- Ba3Al2As4 in Pnma: r²SCAN optical dielectric constant 8.45, lowest optical phonon frequency ω$_{opt}$(Γ) 41 cm^-1, highest Γ-point phonon frequency including LO–TO splitting 369 cm^-1, average polar-mode frequency ⟨ω⟩ 84 cm^-1
- BaTaNbO$_{6}$ in No. 26: r²SCAN optical dielectric constant 4.69, lowest optical phonon frequency ω$_{opt}$(Γ) 52 cm^-1, highest Γ-point phonon frequency including LO–TO splitting 846 cm^-1, average polar-mode frequency ⟨ω⟩ 119 cm^-1
- Mg3Sb2 in P-3m1: r²SCAN optical dielectric constant 11.27, lowest optical phonon frequency ω$_{opt}$(Γ) 77 cm^-1, highest Γ-point phonon frequency including LO–TO splitting 266 cm^-1
- NaCuO2 in C2/m: r²SCAN optical dielectric constant 5.08, lowest optic-mode frequency ω$_{opt}$,min 158 cm^-1, highest Γ-point phonon frequency including LO–TO splitting 709 cm^-1, frequency ω for in-phase motion of sodium and its periodic copies 203 cm^-1
- CsLiHfSe$_{3}$ in No. 63: r²SCAN optical dielectric constant 6.12, lowest optical phonon frequency ω$_{opt}$(Γ) 33 cm^-1, highest Γ-point phonon frequency including LO–TO splitting 455 cm^-1
- Cu$_{2}$SiSe$_{3}$ in No. 9: r²SCAN optical dielectric constant 10.25
- Rb$_{3}$GeS$_{3}$ in No. 12: r²SCAN optical dielectric constant 3.60
- KSbP$_{2}$Se$_{6}$ in No. 4: r²SCAN optical dielectric constant 7.46
- PbS in No. 141: r²SCAN optical dielectric constant 12.13; vs experiment: PbS (rock-salt, Fm-3m): electronic permittivity = 18.4
- cubic LiZnSb: HSE06 optical dielectric constant 13.94, lowest optical phonon frequency ω$_{opt}$(Γ) 175 cm^-1, highest Γ-point phonon frequency including LO–TO splitting 262 cm^-1
- RbNa$_{2}$B$_{3}$O$_{6}$ in No. 9: r²SCAN optical dielectric constant 2.31, lowest optic-mode frequency ω$_{opt}$,min 50 cm^-1, highest Γ-point phonon frequency including LO–TO splitting 1561 cm^-1, Pekar factor 1/ε$_{∞}$ − 1/ε_0 0.261
- TaO2F in Pmma: r²SCAN optical dielectric constant 3.82